DFT results

crystal & space group & case & theory & remark & result \\
\hline
aqueous [Ir(C2H3O2)(H2O)5]²⁺ & - & octahedral, singlet, ligand bound by 1 carboxyl O; ligand, in any protonation state: acetate & B3LYP-D4/C-PCM with no outer waters & - & O-H bond length of the most positive H 0.975 Å; zero-point energy 475.6 kJ/mol; coordination number of Ir 6 \\
Ge dangling bond backed by two Si and one Ge near the interface of SiO₂ on relaxed Si₀.₇₅Ge₀.₂₅(001) & - & 0.9 Å into the Si0.75Ge0.25 from interface 1, total charge 0, reaction: Ge• + HCl → Ge-Cl + H & r2SCAN+rVV10 & one path at one site in one model; the released atom ends up bonded, not free; an end point may not be fully relaxed; the climb out of an intermediate well exceeds this barrier; more than one step, with one saddle converged; the path dips below its start; not checked against measurements & forward barrier 0.22 eV \\
H interstitial near the amorphous Al₂O₃/amorphous SiO₂ interface & - & 3.6 Å deep in the amorphous SiO₂ measured from interface #1, number of bonds: 1 to O for charge +1 e, 1 to Si for charge -1 e & HSE06 & one site in one model & net spin moment (charge state 0) 1 μB; intrinsic atomic orbital (IAO) charge of the H atom (charge state 0) 0.01 e; largest Hirshfeld spin of one atom, on H (charge state 0) 0.86 μB \\
HfZrO4 & Pc & La on Hf's site next to Ta on Hf's site, polar orthorhombic phase, Hf and Zr in alternate (001) planes, charge +1, spin 1/2, about C1 symmetry, nucleus: Ta with 7 O at 1.87 to 2.27 Å, part of the defect, 3.75 Å from the atom with the most spin & DD-PBE0 on HSE06 geometries & transition-metal guests' couplings missed their lab check; a lower, rearranged state exists; the isotropic part lacks core polarization & axial ¹⁸¹Ta hyperfine coupling b (A∥ = a + 2b) -0.12 MHz \\